DFT results

## a free-standing (110) film of 8 cation layers cut from polar orthorhombic (Pca21) HfO2, polar axis c, with 2 × (O replaced by 2 F) on each face per 36 Å² cell
r²SCAN+rVV10 results
remark: not checked against measurements
surface energy γ (mean of both faces, relative to the crystal and free HF and H2O at 0 K): -0.31 J m⁻²
relative energy ΔE with the bulk m-phase (P21/c) and isolated HF and H2O at 0 K as reference states: -42.3 meV per cation
relative energy of the parent bulk polymorph, referenced to bulk monoclinic P21/c: 44.8 meV per cation
energy of the exchange reaction between the bare film and HF, evolving H2O, per O replaced by 2 F (negative if exothermic): -2.709 eV
magnitude of the vacuum-level offset between the two faces: 0.01 eV
IE shift vs. bare film (from bulk E_v, avg. of both faces): 3.49 eV

## unsupported 8-cation-layer ZrO2 (-101) slab cleaved from the monoclinic P21/c phase, bare 2×1 slab
one-shot HSE06 on r²SCAN+rVV10 orbitals and geometries results
remark: not checked against measurements
surface energy γ (mean of both faces): 1.37 J m⁻²
total energy relative to the bulk m-phase (P21/c): 377.3 meV per cation

## free-standing (011) slab of polar orthorhombic (Pca21) Hf0.5Zr0.5O2 with 8 cation layers, polar axis along c, alternating Hf and Zr planes, 1 NH2⁻ adsorbed on the positive surface and 1 H⁺ on the negative surface per 37 Å² cell
r²SCAN+rVV10 results
remark: not checked against measurements
surface energy γ (mean of both faces, relative to the crystal and free NH3 at 0 K): 1.53 J m⁻²
formation energy relative to monoclinic P21/c bulk and gas-phase NH3 at 0 K: 486.2 meV per cation
relative energy of the parent bulk polymorph, referenced to bulk monoclinic P21/c: 38.7 meV per cation